DFT results

hexagonal germanium dioxide (+3% biaxial strain in the (0001) plane) was studied in rigid-ion Morse (force field) (remark: doubtful), where its lowest optical phonon at the zone centre (negative if imaginary) equals 40.12 cm⁻¹.
Within r2SCAN+rVV10, germanium monosulfide (GeS) in #166 is found to have a lowest optical phonon at the zone centre (negative if imaginary) of 86.74 cm⁻¹.
AlWO₄ in #12 (+2% biaxial strain in the (001) plane) was studied in PET-OMAD-S+D3(BJ) (machine-learned potential), where its lowest optical phonon at the zone centre (negative if imaginary) equals 158.7 cm⁻¹.
Within r2SCAN+D3(BJ), rubidium hydrosulfide (RbHS) in #63 (+2% biaxial strain in the (001) plane, other dimensions held) is found to have a lowest optical phonon at the zone centre (negative if imaginary) of 48.29 cm⁻¹, a mean electronic relative permittivity of 2.693 and a long-wavelength refractive index (mean over directions) of 1.641.
tungsten trioxide (WO₃) in #14 was studied in HSE (remark: doubtful), where its lowest optical phonon at the zone centre (negative if imaginary) equals 26.64 cm⁻¹.
Within GGA-PBEsol, MgSe in P42/mnm (+3.38% shear strain between [001] and [110]) is found to have a lowest optical phonon at the zone centre (negative if imaginary) of 22.62 cm⁻¹, a mean lattice thermal conductivity at 300 K of 5.926 W/(m K), a lattice thermal conductivity across the c axis at 300 K of 5.363 W/(m K), a lattice thermal conductivity along the c axis at 300 K of 7.053 W/(m K) and a mean lattice thermal conductivity at 300 K with a single isotope of each element of 6.100 W/(m K).
Rh₆MgSi₄ in #187 was studied in PET-MAD-S 1.6 (machine-learned potential), where its lowest optical phonon at the zone centre (negative if imaginary) equals 108.7 cm⁻¹.
MoWTa₂N₄ in #38 was studied in GGA-PBEsol, where its lowest optical phonon at the zone centre (negative if imaginary) equals 153.9 cm⁻¹, its electron-phonon coupling constant λ equals 0.618 and its electrons' mean free path at 300 K equals 4.763 nm.
Within r²SCAN, Ga₂In₃P₂Sb₃ in #5 (+1.6% biaxial strain in the (010) plane, other dimensions held) is found to have a lowest optical phonon at the zone centre (negative if imaginary) of 62.15 cm⁻¹.
Within GGA-PBEsol, PbGe₂SSe₂ in #164 is found to have a lowest optical phonon at the zone centre (negative if imaginary) of -67.00 cm⁻¹.
Within GGA-PBEsol, CdHg5S4Te2 in P3m1 (+1% uniaxial strain along [11-20]) is found to have a lowest optical phonon at the zone centre (negative if imaginary) of 14.54 cm⁻¹.
Within rVV10, PdHf₂Te₃Se₃ in #146 is found to have a lowest optical phonon at the zone centre (negative if imaginary) of 45.14 cm⁻¹.
PbHgZn2S4 in R3m (on the lattice of CdHgZn2S4) was studied in GGA-PBEsol, where its lowest optical phonon at the zone centre (negative if imaginary) equals -34.50 cm⁻¹.
Within r²SCAN, CuSnP2 in I-42d is found to have a lowest optical phonon at the zone centre (negative if imaginary) of 91.69 cm⁻¹.
Within HSE, beryllium oxide (BeO) in #136 (+1% uniaxial strain along [110]) is found to have a lowest optical phonon at the zone centre (negative if imaginary) of 195.0 cm⁻¹.
Within SevenNet-0 (machine-learned potential), Lu2Si2O7 in P21/c is found to have a lowest optical phonon at the zone centre (negative if imaginary) of 56.60 cm⁻¹.
Within r²SCAN, Cu₃Hg₂S₃Te₂ in #160 is found to have a lowest optical phonon at the zone centre (negative if imaginary) of 16.54 cm⁻¹.
GaCo₂Y₃ in #123 was studied in SevenNet-l3i5 (machine-learned potential), where its lowest optical phonon at the zone centre (negative if imaginary) equals 16.62 cm⁻¹.
VW in Fd-3m (+0.75% biaxial strain in the (111) plane) was studied in PET-OMat-S (machine-learned potential), where its lowest optical phonon at the zone centre (negative if imaginary) equals 176.6 cm⁻¹.
Within r²SCAN, TiAgNaF₆ in #149 is found to have a lowest optical phonon at the zone centre (negative if imaginary) of -42.39 cm⁻¹, a mean electronic relative permittivity of 2.338 and a long-wavelength refractive index (mean over directions) of 1.529.
GaTlCs₂Se₆ in #8 was studied in GGA-PBEsol (remark: doubtful: differences from other cells or methods may come from unequal k-meshes, smearings or other settings), where its lowest optical phonon at the zone centre (negative if imaginary) equals 29.08 cm⁻¹.
Within r2SCAN+D3(BJ), solid hydrogen peroxide (HO) in P41212 (+2.4% biaxial strain in the (110) plane) is found to have a lowest optical phonon at the zone centre (negative if imaginary) of 91.04 cm⁻¹.
Hf2GaBi3 in P-4m2 (-4.5% biaxial strain in the (001) plane, other dimensions held) was studied in GGA-PBEsol, where its lowest optical phonon at the zone centre (negative if imaginary) equals 70.95 cm⁻¹.
Within r²SCAN, aluminum telluride (Al₂Te₃) in #9 is found to have a lowest optical phonon at the zone centre (negative if imaginary) of 45.62 cm⁻¹, a mean electronic relative permittivity of 7.094 and a long-wavelength refractive index (mean over directions) of 2.663.
SnAg₇ in #225 (+1.5% biaxial strain in the (111) plane) was studied in SevenNet-0 (machine-learned potential), where its lowest optical phonon at the zone centre (negative if imaginary) equals 50.20 cm⁻¹.
LiIn3P2Se2 in P-4m2 was studied in r²SCAN, where its lowest optical phonon at the zone centre (negative if imaginary) equals 49.99 cm⁻¹.
Within HSE12s, RhIr₃ in #221 is found to have a lowest optical phonon at the zone centre (negative if imaginary) of 148.7 cm⁻¹.
Heusler TiPd2Sn in Fm-3m was studied in r²SCAN, where its lowest optical phonon at the zone centre (negative if imaginary) equals 88.02 cm⁻¹.
Within r²SCAN, CuAu₃ in #221 (-3% uniaxial strain along [111]) is found to have a lowest optical phonon at the zone centre (negative if imaginary) of 74.23 cm⁻¹.
Within r²SCAN, InAl₃AsBi₃ in #38 is found to have a lowest optical phonon at the zone centre (negative if imaginary) of 36.94 cm⁻¹.
Within r²SCAN, Ca2LuWO6 in C2/m (on the lattice of Sr2LuWO6) is found to have a lowest optical phonon at the zone centre (negative if imaginary) of 82.05 cm⁻¹.
Within GGA-PBEsol, Al₅Mn in #189 (+0.5% biaxial strain in the (0001) plane) is found to have a lowest optical phonon at the zone centre (negative if imaginary) of 169.2 cm⁻¹.